Task: estimate the r²SCAN+D3(BJ)-ATM result for Cs2SeF2Br2Cl2 (Fmmm, No. 69).
Answer: average ε∞ 3.251 and long-wavelength index of refraction (isotropic average) 1.803

Task: estimate the PBEsol result for Cd4MgS4Te (I-4m2, No. 119) (remark: doubtful).
Answer: average ε∞ 6.576, average lattice thermal conductivity at 300 K 3.662 W/(m K), lattice contribution to the thermal conductivity normal to the c axis at 300 K 4.426 W/(m K), average lattice thermal conductivity of the isotopically pure crystal at 300 K 3.745 W/(m K) and long-wavelength index of refraction (isotropic average) 2.564

Q: What does PBEsol give for BeGePAs (I212121) (remark: doubtful)?
A: The average ε∞ is 11.87 and the long-wavelength index of refraction (isotropic average) is 3.445.

Task: estimate the AK13 result for ScPO4 (Cmmm, No. 65).
Answer: average ε∞ 4.059 and long-wavelength index of refraction (isotropic average) 2.015

Q: What does AM05 give for half-Heusler ZrPdGe (remark: doubtful)?
A: The average ε∞ is 19.09 and the long-wavelength index of refraction (isotropic average) is 4.370.

Task: estimate the N12 result for MgBeZnSe3 (P3m1, No. 156) (under +2.4% shear between [1-100] and [0001]).
Answer: average ε∞ 5.834 and long-wavelength index of refraction (isotropic average) 2.415

Task: estimate the PBEsol result for Ti2Pd2GeSi (R3m) (remark: doubtful).
Answer: average ε∞ 21.05 and long-wavelength index of refraction (isotropic average) 4.588

Q: What does r²SCAN+D3(BJ)-ATM give for Rb4HCl3 (Cmmm, No. 65)?
A: The average ε∞ is 2.320 and the long-wavelength index of refraction (isotropic average) is 1.523.

Q: What does PBEsol give for CsLi2As (Pmmn) (remark: doubtful)?
A: The average ε∞ is 6.525, the average lattice thermal conductivity at 300 K is 1.400 W/(m K), the average lattice thermal conductivity of the isotopically pure crystal at 300 K is 1.419 W/(m K) and the long-wavelength index of refraction (isotropic average) is 2.554.

Task: estimate the BLYP+D3(BJ) result for Cs2Na2HgSb2 (R-3m) (remark: doubtful).
Answer: average ε∞ 6.075 and long-wavelength index of refraction (isotropic average) 2.465

Task: estimate the PBEsol result for chalcopyrite MgSnP2 (uniaxial [110] strain of +1.2%) (remark: doubtful).
Answer: average ε∞ 9.467 and long-wavelength index of refraction (isotropic average) 3.077

Task: estimate the r2SCAN result for Si3P4 (P31c, No. 159) (remark: doubtful).
Answer: average ε∞ 11.39 and long-wavelength index of refraction (isotropic average) 3.375